ωB97X-D3(BJ) gives gaseous HfMeF3⁻ (doublet, anion of: trifluoro(methyl)hafnium) a Hf-C distance of 2.273 Å, a shortest Hf-F distance (center to ligand) of 1.969 Å, a longest Hf-F distance (center to ligand) of 1.985 Å, a smallest C-Hf-F angle of 91 degrees, a largest C-Hf-F angle of 129 degrees and a smallest F-Hf-F angle of 96 degrees. ωB97X-D3(BJ) gives the gas-phase reaction HfCpCl3 + cyclo[OSiH2OSiH2] → Hf(OSiH2OSiH2(cyclo[CHCHCHCHCH]))Cl3 (second reactant: a molecular model of a siloxane ring of two Si; surface modeled: silica) a Hf-C distance (reacting bond in the first reactant) of 2.47 Å, a Hf-C Mayer bond order (reacting bond in the first reactant) of 1.82, a Hirshfeld charge on the Hf in the first reactant of 0.56 e, a Si-O distance (reacting bond in the second reactant) of 1.68 Å, a Si-O Mayer bond order (reacting bond in the second reactant) of 1.06 and a Hirshfeld charge on the Si at the reaction site in the second reactant of 0.5 e. ωB97X-D3(BJ) gives the reactant complex of the gas-phase reaction Hf(CH3)2Cp2 + HOSiH2OSiH2OH → Hf(OSiH2OSiH2OH)(CH3)Cp2 + CH4 (singlet; path: proton relay through the neighboring OH; second reactant: a molecular model of a pair of neighbouring silanols; surface modeled: silica) a Hf-C distance (bond that the reaction breaks) of 2.28 Å, a Hf-C Mayer bond order (bond that the reaction breaks) of 1.04, a H-O distance (shorter bond that the reaction breaks) of 0.96 Å, a H-O Mayer bond order (shorter bond that the reaction breaks) of 0.89, a H-O distance (longer bond that the reaction breaks) of 0.97 Å and a H-O Mayer bond order (longer bond that the reaction breaks) of 0.92. ωB97X-D3(BJ) predicts that gaseous HfEtCl3⁺ (doublet, cation of: trichloro(ethyl)hafnium) has a Hf-C distance (center to ligand) of 2.434 Å, a Hf-Cl distance (center to ligand) of 2.275 Å, a smallest C-Hf-Cl angle of 99 degrees, a largest C-Hf-Cl angle of 112 degrees, a smallest Cl-Hf-Cl angle of 112 degrees and a largest Cl-Hf-Cl angle of 114 degrees. ωB97X-D3(BJ) predicts that the transition state of the gas-phase reaction Hf(CH3)2Cp2 + Si(OH)(CH3)(OSiH3)2 → Hf(OSi(CH3)(OSiH3)2)(CH3)Cp2 + CH4 (singlet path; second reactant: a molecular model of a silanol beside a methyl; surface modeled: a low-k organosilicate) has a Hf-C distance (breaking bond) of 2.52 Å, a Hf-C Mayer bond order (breaking bond) of 0.72, a H-O distance (breaking bond) of 1.06 Å, a H-O Mayer bond order (breaking bond) of 0.58, a Hf-O distance (forming bond) of 2.30 Å and a Hf-O Mayer bond order (forming bond) of 0.38. ωB97X-D3(BJ) predicts that the transition state of the gas-phase reaction Hf(CH3)2Cp2 + Si(OH)(CH3)(OSiH3)2 → Hf(OSi(CH3)(OSiH3)2)(CH3)2Cp + CpH (singlet path; second reactant: a molecular model of a silanol beside a methyl; surface modeled: a low-k organosilicate) has a Hf-C distance (breaking bond) of 2.66 Å, a Hf-C Mayer bond order (breaking bond) of 0.62, a H-O distance (breaking bond) of 1.23 Å, a H-O Mayer bond order (breaking bond) of 0.35, a Hf-O distance (forming bond) of 2.12 Å and a Hf-O Mayer bond order (forming bond) of 0.51. ωB97X-D3(BJ) gives the product complex of the gas-phase reaction Hf(CH3)2Cp2 + SiH(OSiH3)3 → HfH(CH3)Cp2 + Si(CH3)(OSiH3)3 (singlet; second reactant: a molecular model of a hydride; surface modeled: silica) a Hf-C distance (bond that the reaction breaks) of 4.37 Å, a Hf-C Mayer bond order (bond that the reaction breaks) of 0.00, a Si-H distance (bond that the reaction breaks) of 3.02 Å, a Si-H Mayer bond order (bond that the reaction breaks) of 0.03, a Hf-H distance (bond that the reaction forms) of 1.86 Å and a Hf-H Mayer bond order (bond that the reaction forms) of 0.88. ωB97X-D3(BJ) predicts that the reactant complex of the gas-phase reaction HfCp2Cl2 + C6H5OH → Hf(OC6H5)CpCl2 + CpH (singlet; second reactant: a molecular model of a phenolic hydroxyl; surface modeled: an oxidised carbon mask, or a resist) has a Hf-C distance (bond that the reaction breaks) of 2.47 Å, a Hf-C Mayer bond order (bond that the reaction breaks) of 1.88, a H-O distance (bond that the reaction breaks) of 0.97 Å, a H-O Mayer bond order (bond that the reaction breaks) of 0.94, a Hf-O distance (bond that the reaction forms) of 4.68 Å and a Hf-O Mayer bond order (bond that the reaction forms) of 0.00. ωB97X-D3(BJ) gives the transition state of the gas-phase reaction Hf(CH3)2Cp2 + SiH3NHSiH3 → Hf(N(SiH3)2)(CH3)2Cp + CpH (singlet path; second reactant: a molecular model of an imide bridge; surface modeled: silicon nitride) a Hf-C distance (breaking bond) of 2.70 Å, a Hf-C Mayer bond order (breaking bond) of 0.62, a H-N distance (breaking bond) of 1.41 Å, a H-N Mayer bond order (breaking bond) of 0.26, a Hf-N distance (forming bond) of 2.21 Å and a Hf-N Mayer bond order (forming bond) of 0.59. ωB97X-D3(BJ) predicts that the transition state of the gas-phase reaction Hf(CH3)2Cp2 + SiCl(OSiH3)3 → Hf(CH3)Cp2Cl + Si(CH3)(OSiH3)3 (singlet path; second reactant: a molecular model of a chloride; surface modeled: silica) has a Hf-C distance (breaking bond) of 2.44 Å, a Hf-C Mayer bond order (breaking bond) of 0.65, a Si-Cl distance (breaking bond) of 2.21 Å, a Si-Cl Mayer bond order (breaking bond) of 0.87, a Hf-Cl distance (forming bond) of 4.13 Å and a Hf-Cl Mayer bond order (forming bond) of 0.08. ωB97X-D3(BJ) predicts that the transition state of the gas-phase reaction Hf(CH3)2Cp2 + SiH3NHSiH3 → Hf(N(SiH3)2)(CH3)Cp2 + CH4 (singlet path; second reactant: a molecular model of an imide bridge; surface modeled: silicon nitride) has a Hf-C distance (breaking bond) of 2.57 Å, a Hf-C Mayer bond order (breaking bond) of 0.67, a H-N distance (breaking bond) of 1.22 Å, a H-N Mayer bond order (breaking bond) of 0.37, a Hf-N distance (forming bond) of 2.40 Å and a Hf-N Mayer bond order (forming bond) of 0.37. PBE0-D3(BJ) predicts that gaseous Hf(tBu)4 has a Hf-C distance (centre to ligand) of 2.237 Å, an intrinsic atomic orbital charge on the central Hf of 1.42 e and a Bader charge on the central Hf of 2.21 e.